Relaxed structures from a DFT study of randomly placed Mo atoms on W sites in W (Im-3m); 12.0 per 100 lattice sites

They can include metastable forms, forms that only their symmetry keeps from distorting, and reference structures, such as a clean host or a free molecule. Many lattices were held, and may come from another functional. Learned potentials proposed many of the starting structures, and made any amorphous part.

A periodic cell (24 Mo and 176 W atoms), relaxed in PBEsol with the lattice free:
200
Lattice="-3.1355 -6.2723 -12.5575 3.1349 -12.5498 6.2815 -14.1484 -1.5739 4.7216" pbc="T T T"
W -4.707 -7.841 -10.985
W -6.283 -9.414 -9.415
W -3.136 -9.411 -9.416
W -6.28 -6.275 -9.415
W -3.134 -6.274 -9.418
Mo -1.57 -14.117 -7.845
W -7.858 -10.982 -7.842
W -4.711 -10.98 -7.844
W -1.568 -10.981 -7.847
W -14.142 -7.843 -7.84
W -10.997 -7.845 -7.84
W -7.857 -7.845 -7.843
W -4.711 -7.842 -7.846
W -4.708 -4.707 -7.847
W -6.287 -15.687 -6.274
W -3.14 -15.683 -6.276
Mo -12.571 -12.552 -6.268
W -9.43 -12.551 -6.27
W -6.288 -12.551 -6.274
W -3.139 -12.55 -6.276
W -15.715 -9.417 -6.27
W -12.574 -9.413 -6.272
Mo -9.429 -9.415 -6.273
W -6.283 -9.413 -6.274
W -3.134 -9.41 -6.275
W -12.571 -6.275 -6.269
W -9.427 -6.273 -6.272
W -6.284 -6.275 -6.273
W -3.138 -6.276 -6.279
W -7.862 -17.254 -4.702
W -4.716 -17.254 -4.706
W -1.572 -17.255 -4.708
W -14.144 -14.122 -4.699
W -11.004 -14.121 -4.699
W -7.861 -14.121 -4.702
W -4.715 -14.118 -4.705
W -1.57 -14.117 -4.708
W -14.144 -10.983 -4.695
W -11.003 -10.982 -4.699
W -7.859 -10.981 -4.704
W -4.713 -10.983 -4.708
W -1.569 -10.98 -4.709
W -14.145 -7.846 -4.699
W -11.001 -7.846 -4.701
W -7.858 -7.846 -4.704
W -4.713 -7.843 -4.706
W -1.569 -7.84 -4.706
W -7.857 -4.706 -4.704
W -4.711 -4.707 -4.705
W -1.569 -4.708 -4.707
W -9.433 -18.823 -3.128
W -6.291 -18.823 -3.131
W -12.575 -15.688 -3.127
Mo -9.434 -15.689 -3.131
W -6.29 -15.688 -3.135
W -3.14 -15.684 -3.135
W 0.001 -15.686 -3.137
W -12.576 -12.552 -3.126
W -9.434 -12.551 -3.132
W -6.29 -12.552 -3.135
W -3.14 -12.55 -3.136
Mo 0.001 -12.548 -3.136
Mo -15.715 -9.414 -3.127
W -12.576 -9.414 -3.131
W -9.432 -9.416 -3.13
W -6.285 -9.412 -3.134
W -3.138 -9.414 -3.136
W -15.715 -6.28 -3.124
W -12.575 -6.28 -3.129
W -9.43 -6.279 -3.133
W -6.286 -6.277 -3.135
Mo -3.141 -6.275 -3.137
W -6.282 -3.14 -3.134
W -3.139 -3.136 -3.137
W -14.146 -17.259 -1.554
W -11.007 -17.256 -1.557
W -7.863 -17.255 -1.561
W -4.719 -17.255 -1.563
Mo -14.146 -14.122 -1.557
W -11.004 -14.121 -1.558
W -7.862 -14.12 -1.561
W -4.718 -14.119 -1.563
W -1.572 -14.117 -1.565
W -14.146 -10.981 -1.555
W -11.007 -10.982 -1.558
W -7.861 -10.982 -1.562
W -4.718 -10.982 -1.564
W -1.57 -10.981 -1.567
Mo -14.145 -7.846 -1.556
W -11.003 -7.847 -1.558
W -7.858 -7.846 -1.562
W -4.715 -7.843 -1.566
W -1.575 -7.843 -1.568
W -14.146 -4.708 -1.557
W -11.002 -4.709 -1.561
W -7.86 -4.707 -1.565
W -4.713 -4.708 -1.566
W -1.574 -4.711 -1.568
Mo -1.57 -1.568 -1.568
Mo -12.58 -18.828 0.013
W -12.58 -15.689 0.01
W -9.435 -15.69 0.012
W -6.291 -15.686 0.008
W -3.145 -15.686 0.009
W -0.002 -15.688 0.006
W -12.58 -12.553 0.013
W -9.436 -12.552 0.012
W -6.29 -12.553 0.008
W -3.145 -12.552 0.005
Mo -0.001 -12.547 0.006
Mo -12.577 -9.414 0.012
W -9.433 -9.413 0.014
W -6.285 -9.412 0.009
W -3.144 -9.415 0.005
W -0.003 -9.411 0
W -12.576 -6.279 0.012
W -9.434 -6.279 0.009
W -6.289 -6.276 0.005
Mo -3.145 -6.276 0.006
W 0.001 -6.276 0
W -9.43 -3.141 0.01
W -6.288 -3.141 0.004
W -3.144 -3.138 0.001
W -0.003 -3.139 -0.001
W -11.01 -17.258 1.584
W -7.864 -17.257 1.582
W -11.008 -14.12 1.584
W -7.863 -14.121 1.582
W -4.721 -14.12 1.579
W -1.576 -14.116 1.576
W 1.565 -14.115 1.572
W -14.146 -10.982 1.584
W -11.01 -10.983 1.582
W -7.864 -10.983 1.58
W -4.717 -10.983 1.577
W -1.575 -10.981 1.576
W 1.565 -10.978 1.573
W -14.144 -7.849 1.585
W -11.005 -7.849 1.583
W -7.862 -7.845 1.582
W -4.718 -7.843 1.576
W -1.575 -7.844 1.572
W -14.149 -4.711 1.582
W -11.003 -4.711 1.581
W -7.86 -4.712 1.58
W -4.718 -4.71 1.574
W -1.575 -4.709 1.572
W -7.861 -1.57 1.575
W -4.716 -1.571 1.573
W -6.292 -12.552 3.149
Mo -3.149 -12.552 3.146
W -0.003 -12.549 3.145
W -6.291 -9.414 3.148
W -3.148 -9.412 3.145
W -0.005 -9.412 3.142
Mo -6.291 -6.277 3.15
W -3.146 -6.277 3.149
W -0.002 -6.278 3.143
W -6.291 -3.142 3.145
W -12.583 -15.69 3.152
W -9.438 -15.689 3.153
Mo -6.292 -15.688 3.151
W -12.581 -12.553 3.153
W -9.436 -12.551 3.153
Mo -12.577 -9.414 3.152
W -9.434 -9.416 3.153
W -12.579 -6.279 3.151
Mo -9.434 -6.28 3.15
W -12.575 -3.141 3.15
W -9.433 -3.14 3.151
W -11.009 -14.121 4.722
W -7.864 -14.12 4.721
W -4.724 -14.119 4.717
W -1.581 -14.12 4.714
Mo -11.009 -10.985 4.721
W -7.863 -10.984 4.722
W -4.721 -10.984 4.718
W -1.579 -10.983 4.713
W 1.563 -10.98 4.714
W -11.004 -7.847 4.72
W -7.866 -7.846 4.719
W -4.725 -7.846 4.716
Mo -1.578 -7.845 4.714
W -11.004 -4.712 4.72
W -7.863 -4.712 4.718
W -14.146 -1.574 4.72
W -9.437 -15.688 6.294
W -9.44 -12.551 6.29
Mo -6.295 -12.552 6.289
W -3.153 -12.551 6.286
W -0.006 -12.552 6.283
W -12.58 -9.417 6.293
W -9.438 -9.418 6.29
Mo -6.297 -9.415 6.287
W -12.581 -6.282 6.291
W -11.01 -14.121 7.863
W -7.867 -14.119 7.86
W -11.01 -10.985 7.866
W -7.867 -10.984 7.86
Mo -9.441 -12.551 9.43

A periodic cell (24 Mo and 176 W atoms), relaxed in PBEsol with the lattice free:
200
Lattice="0.0045 -6.2672 -12.5544 -12.569 -6.2777 3.1484 -6.2846 12.56 -6.2878" pbc="T T T"
Mo -7.852 4.724 -17.271
W -6.28 0.016 -15.697
W -12.565 3.151 -15.7
W -9.423 3.154 -15.702
W -6.284 3.154 -15.699
W -6.281 6.288 -15.703
W -17.277 -1.557 -14.123
W -14.134 -1.557 -14.124
W -10.993 -1.555 -14.124
W -7.852 -1.557 -14.128
W -4.71 -1.558 -14.127
W -17.28 1.583 -14.126
W -14.136 1.581 -14.128
W -10.992 1.581 -14.128
W -7.854 1.584 -14.129
W -4.708 1.584 -14.128
W -10.993 4.718 -14.132
W -7.855 4.722 -14.129
W -4.71 4.719 -14.131
Mo -15.707 -3.126 -12.551
W -12.563 -3.128 -12.552
W -9.418 -3.129 -12.554
W -6.282 -3.128 -12.555
W -3.143 -3.129 -12.556
W -15.707 0.012 -12.555
W -12.565 0.011 -12.555
W -9.422 0.008 -12.553
W -6.282 0.01 -12.557
W -3.14 0.012 -12.558
W -15.709 3.15 -12.556
W -12.567 3.149 -12.56
W -6.281 3.15 -12.56
Mo -9.424 3.15 -12.559
W -9.428 6.29 -12.564
Mo -6.284 6.286 -12.563
W -14.135 -7.835 -10.979
W -10.991 -7.838 -10.979
W -7.854 -7.838 -10.982
W -4.71 -7.833 -10.982
W -14.137 -4.697 -10.982
W -10.994 -4.697 -10.981
W -7.849 -4.698 -10.982
W -4.711 -4.698 -10.983
W -1.57 -4.698 -10.983
W -14.137 -1.562 -10.984
W -10.994 -1.561 -10.981
W -7.849 -1.561 -10.983
W -4.709 -1.561 -10.984
W -1.57 -1.561 -10.986
W -17.281 1.58 -10.984
W -14.136 1.579 -10.983
W -10.995 1.581 -10.986
W -7.855 1.581 -10.987
W -4.709 1.578 -10.987
W -14.135 4.717 -10.989
W -10.996 4.718 -10.993
W -7.857 4.72 -10.992
W -4.712 4.717 -10.992
W -7.857 7.858 -10.998
W -12.564 -9.407 -9.41
Mo -9.422 -9.408 -9.409
W -12.564 -6.268 -9.411
W -9.422 -6.269 -9.414
W -6.283 -6.269 -9.412
W -3.14 -6.269 -9.413
W -15.707 -3.128 -9.409
W -12.569 -3.131 -9.412
Mo -9.422 -3.13 -9.415
Mo -6.281 -3.13 -9.415
W -3.141 -3.13 -9.412
W -15.708 0.006 -9.414
W -12.565 0.006 -9.416
W -9.422 0.008 -9.415
W -6.283 0.007 -9.417
W -3.14 0.006 -9.415
W -15.709 3.146 -9.417
W -12.563 3.149 -9.417
W -6.285 3.149 -9.421
W -3.14 3.147 -9.422
W -9.425 3.151 -9.416
W -12.567 6.285 -9.418
W -9.427 6.286 -9.424
W -6.286 6.286 -9.423
W -6.284 9.422 -9.426
W -17.283 4.715 -7.851
W -4.709 4.716 -7.853
W -10.998 7.853 -7.851
W -7.858 7.853 -7.851
W -4.712 7.854 -7.855
W -10.995 -7.838 -7.84
W -7.853 -7.84 -7.843
Mo -14.138 -4.701 -7.84
W -10.995 -4.699 -7.842
W -7.851 -4.696 -7.845
Mo -4.711 -4.699 -7.846
W -1.569 -4.701 -7.847
Mo -14.137 -1.564 -7.843
W -10.994 -1.566 -7.845
W -7.85 -1.564 -7.848
Mo -4.712 -1.562 -7.847
Mo -1.569 -1.562 -7.849
W -17.28 1.577 -7.848
W -14.135 1.579 -7.846
W -10.996 1.577 -7.846
W -7.854 1.576 -7.845
W -4.711 1.576 -7.85
Mo -14.137 4.716 -7.849
Mo -10.996 4.716 -7.85
W -7.856 4.718 -7.849
W -12.565 -9.41 -6.267
W -12.565 -6.27 -6.27
W -9.422 -6.269 -6.274
W -6.283 -6.27 -6.275
W -12.567 -3.133 -6.274
W -9.42 -3.131 -6.274
W -6.284 -3.131 -6.277
W -3.144 -3.131 -6.28
W 0.001 -3.133 -6.279
W -15.709 0.007 -6.278
W -12.566 0.004 -6.277
W -9.421 0.001 -6.275
Mo -6.284 0.004 -6.278
W -3.143 0.004 -6.28
W -15.71 3.145 -6.281
W -12.565 3.149 -6.28
W -9.426 3.146 -6.278
W -6.284 3.147 -6.28
W -3.144 3.144 -6.28
W -15.709 6.285 -6.283
W -12.569 6.284 -6.285
Mo -9.426 6.283 -6.283
W -6.282 6.285 -6.28
W -9.427 9.425 -6.286
W -6.285 9.422 -6.284
W -10.994 -7.84 -4.699
W -14.138 -4.7 -4.703
W -10.995 -4.7 -4.702
W -7.852 -4.702 -4.702
W -4.715 -4.701 -4.704
W -14.138 -1.564 -4.703
W -10.997 -1.567 -4.705
Mo -7.853 -1.565 -4.707
W -4.714 -1.566 -4.709
W -1.572 -1.565 -4.711
W -14.135 1.575 -4.71
W -10.996 1.572 -4.709
W -7.855 1.575 -4.709
W -4.717 1.57 -4.712
W -1.57 1.572 -4.711
W -17.283 4.713 -4.709
W -14.138 4.712 -4.711
Mo -10.998 4.713 -4.712
W -7.856 4.714 -4.712
W -4.715 4.712 -4.711
W -10.996 7.849 -4.716
W -14.14 7.85 -4.716
W -7.858 7.851 -4.716
W -4.714 7.853 -4.712
W -12.566 -6.271 -3.133
W -9.422 -6.272 -3.131
W -12.565 -3.133 -3.131
Mo -9.423 -3.132 -3.134
Mo -6.284 -3.133 -3.133
W -3.142 -3.135 -3.137
W -15.71 0.006 -3.133
W -12.566 0.002 -3.134
W -9.421 0 -3.136
W -6.286 0.001 -3.139
W -3.147 0.003 -3.14
W -15.71 3.142 -3.138
W -12.567 3.144 -3.141
W -9.425 3.144 -3.142
Mo -6.285 3.142 -3.142
W -3.145 3.139 -3.141
W -15.712 6.281 -3.141
W -12.569 6.282 -3.143
W -9.427 6.28 -3.142
W -3.142 6.28 -3.144
W -10.992 -4.703 -1.565
W -7.855 -4.702 -1.566
W -14.14 -1.566 -1.563
Mo -10.994 -1.566 -1.566
W -7.855 -1.568 -1.565
W -4.714 -1.566 -1.567
W -1.57 -1.567 -1.568
W -14.138 1.573 -1.567
W -10.995 1.573 -1.57
W -7.855 1.57 -1.571
W -4.717 1.57 -1.571
W -1.571 1.571 -1.57
W -12.566 -6.273 0.008
W -12.565 -3.135 0.005
Mo -9.425 -3.136 0.004
W -6.285 -3.138 0.004
W -12.566 0 0.004
W -9.425 0 0.002
Mo -6.287 0.001 0.002
W -3.144 0.002 0
W -10.995 -4.706 1.575
W -12.567 -6.278 3.149

A periodic cell (24 Mo and 176 W atoms), relaxed in PBEsol with the lattice free:
200
Lattice="0.0002 12.5669 6.2834 0.0001 6.2839 -12.5676 -15.6841 -0.0003 0" pbc="T T T"
W -6.272 6.283 -12.566
Mo -14.116 7.855 -10.996
W -10.981 7.854 -10.998
Mo -7.84 7.854 -10.996
W -4.708 7.857 -10.996
W -1.569 7.854 -10.999
W -12.548 6.286 -9.425
W -9.409 6.286 -9.428
W -6.274 6.284 -9.428
W -3.138 6.283 -9.429
W 0.001 6.282 -9.428
W -15.681 9.424 -9.427
W -12.547 9.425 -9.426
W -9.411 9.423 -9.427
Mo -6.275 9.426 -9.426
W -3.139 9.427 -9.427
W -6.272 12.567 -9.424
W -3.136 12.569 -9.423
W -14.114 4.712 -7.857
W -10.98 4.712 -7.859
W -7.844 4.712 -7.857
W -4.705 4.713 -7.852
W -1.566 4.713 -7.853
W -14.117 7.854 -7.854
Mo -10.978 7.856 -7.857
W -7.839 7.856 -7.856
W -4.705 7.856 -7.858
W -1.569 7.855 -7.857
W -14.115 10.998 -7.853
W -10.978 11 -7.856
W -7.843 10.994 -7.858
Mo -4.705 10.995 -7.856
W -1.567 10.994 -7.854
W -14.115 14.138 -7.855
W -10.978 14.136 -7.856
Mo -7.841 14.137 -7.854
W -4.704 14.139 -7.852
Mo -1.568 14.139 -7.853
W -6.272 3.141 -6.283
W -3.138 3.142 -6.279
Mo -0.001 3.142 -6.284
W -12.547 6.282 -6.285
W -9.411 6.285 -6.287
W -6.273 6.284 -6.284
W -3.135 6.284 -6.284
W -0.002 6.284 -6.283
W -12.545 9.424 -6.287
W -9.411 9.427 -6.288
W -6.272 9.427 -6.284
W -3.138 9.423 -6.285
W -0.001 9.427 -6.283
Mo -12.546 12.567 -6.286
W -9.409 12.568 -6.285
W -6.273 12.566 -6.289
W -3.137 12.567 -6.287
W 0 12.573 -6.286
W -15.681 15.707 -6.285
W -12.546 15.704 -6.284
W -9.413 15.706 -6.286
W -6.275 15.708 -6.288
Mo -3.136 15.71 -6.284
W -14.116 4.712 -4.716
W -10.979 4.712 -4.715
W -7.842 4.713 -4.714
W -4.703 4.718 -4.71
W -1.571 4.713 -4.712
W -14.114 7.853 -4.713
W -10.977 7.854 -4.713
W -7.842 7.856 -4.713
W -4.704 7.856 -4.713
Mo -1.57 7.856 -4.713
W -14.114 10.998 -4.716
W -10.98 10.999 -4.716
W -7.843 10.998 -4.715
W -4.703 10.996 -4.713
W -1.569 10.999 -4.715
Mo -14.115 14.137 -4.714
Mo -10.978 14.138 -4.714
W -7.84 14.136 -4.714
W -4.704 14.139 -4.719
W -1.572 14.141 -4.715
W -14.112 17.279 -4.714
W -10.98 17.282 -4.713
W -7.844 17.276 -4.715
W -4.705 17.277 -4.715
W -1.567 17.278 -4.717
W -12.548 3.14 -3.142
W -9.409 3.14 -3.14
W -6.271 3.142 -3.145
W -3.139 3.139 -3.143
W -0.001 3.143 -3.141
W -12.547 6.282 -3.143
W -9.41 6.282 -3.142
W -6.272 6.286 -3.139
Mo -3.137 6.285 -3.142
W -0.002 6.285 -3.144
W -12.547 9.426 -3.144
W -9.411 9.426 -3.143
W -6.27 9.423 -3.138
W -3.136 9.424 -3.143
W -0.003 9.425 -3.145
W -12.547 12.571 -3.144
W -9.413 12.569 -3.143
W -6.271 12.567 -3.143
W -3.136 12.569 -3.141
W 0 12.57 -3.143
W -12.547 15.705 -3.145
W -9.414 15.706 -3.144
W -6.272 15.707 -3.143
W -3.135 15.71 -3.14
W 0.001 15.708 -3.145
W -14.115 1.569 -1.569
W -10.98 1.57 -1.567
W -7.837 1.571 -1.572
W -4.709 1.57 -1.569
W -1.57 1.57 -1.571
W -14.118 4.713 -1.57
W -10.978 4.71 -1.569
W -7.838 4.711 -1.569
W -4.705 4.713 -1.573
W -1.571 4.716 -1.573
W -14.116 7.855 -1.573
W -10.979 7.854 -1.57
W -7.842 7.854 -1.571
Mo -4.704 7.855 -1.571
W -1.571 7.855 -1.572
W -14.115 10.998 -1.575
W -10.979 10.998 -1.573
W -7.842 10.998 -1.57
W -4.702 10.996 -1.568
W -1.571 10.995 -1.571
W -14.116 14.139 -1.571
Mo -10.98 14.137 -1.573
W -7.842 14.138 -1.571
W -4.704 14.139 -1.571
W -1.568 14.139 -1.568
Mo -12.548 0 0
W -9.406 0.002 0.001
W -3.141 0 -0.002
W 0 -0.001 0
W -12.549 3.141 0.002
W -9.408 3.14 0.003
Mo -6.274 3.141 0
W -3.139 3.142 -0.001
W 0.001 3.141 0.001
W -12.547 6.285 0.001
W -9.408 6.281 0.001
W -6.272 6.285 0.001
W -3.14 6.284 0.001
W -0.003 6.286 0
W -12.547 9.425 0.001
W -9.41 9.425 0.002
W -6.272 9.424 0.001
Mo -3.137 9.425 0
W -0.001 9.424 -0.002
W -12.548 12.568 -0.001
W -9.41 12.567 0
W -6.271 12.567 0.001
W -3.136 12.568 0.003
W -0.001 12.564 0.001
W -12.546 15.708 -0.002
W -9.409 15.707 -0.002
W -14.117 4.713 1.572
W -10.977 4.71 1.574
W -7.839 4.712 1.574
W -4.708 4.711 1.571
W -1.569 4.714 1.572
W -14.118 7.857 1.571
W -10.976 7.853 1.572
W -7.84 7.854 1.572
W -4.704 7.855 1.577
W -1.572 7.857 1.572
W -14.117 10.995 1.572
W -10.978 10.996 1.571
W -7.839 10.998 1.573
W -4.705 10.993 1.572
W -1.572 10.993 1.573
W -14.115 14.139 1.569
W -10.98 14.138 1.572
W -7.841 14.136 1.57
Mo -4.705 14.137 1.572
W -1.568 14.137 1.572
W -12.549 6.285 3.14
Mo -9.409 6.282 3.142
W -0.003 6.286 3.144
W -12.545 9.424 3.143
W -9.408 9.425 3.144
W -6.273 9.425 3.145
W -3.138 9.426 3.146
Mo 0 9.425 3.143
W -12.55 12.566 3.142
W -9.411 12.568 3.144
Mo -6.272 12.567 3.143
W -3.138 12.563 3.142
W 0.001 12.566 3.142
W -14.115 10.993 4.715
W -10.98 10.995 4.717
W -7.841 10.998 4.713
Mo -4.706 10.996 4.712
W -1.567 10.994 4.714
